* ZnBa2O2Te (P4/mmm): HSEsol calculated bandgap energy 0.82 eV
* Ag4Zn2Br7Cl (P-43m): HSE06 calculated bandgap energy 2.73 eV